SrBi2SnS6 [R3] was studied in r2SCAN+rVV10, where its number of electrons in occupied 3p states per S atom equals 4.8 and its VBM-referenced center of mass of the occupied S 3p partial DOS equals -2.23 eV.